Computed values

Formula & Space group & Case & Functional & Remark & Result \\
\hline
ordered Sn₀.₂Si₀.₈C & P3m1 & - & HSE06@PBE & - & computed smallest direct gap 3.389 eV \\
ordered GaP₀.₂Sb₀.₈ & P4/mmm & under an applied pressure of 6 GPa & rev-vdW-DF2 & doubtful & electronic density of states near the Fermi level (within about 0.2 eV) 0.447 states/eV per atom \\
Hf₃Ge₂ & P6₃/mmc & - & PBE & - & heat of formation -0.10 eV atom⁻¹ \\
Ag₃CuIn₄ & Pmm2 & under biaxial strain of +0.75% in the (001) plane & PET-OMat-S (machine-learned potential) & - & E(ε) − E(0) 0.546 meV per atom; mean in-plane stress σ∥ (positive = tensile) 0.564 GPa \\
PdSn & P6₃/mmc & - & LAK & - & electronic density of states near the Fermi level (within about 0.2 eV) 0.520 states/eV per atom; mean carrier speed at the Fermi energy 7.447 10⁵ m/s \\
Cr₃Fe₃Sn₂ & P6̄m2 & uniaxial [0001] strain of -2% & PBE & - & cell volume per atom 14.1 Å³/atom \\
Pb₂ZrSnO₆ & P4/mmm & - & PBEsol & - & computed bandgap 2.33 eV \\
Te2V2O9 & Fdd2 & +1.5% biaxial strain in the (001) plane & PBEsol & - & E(ε) − E(0) 0.811 meV per atom; mean in-plane stress σ∥ (positive = tensile) 0.993 GPa \\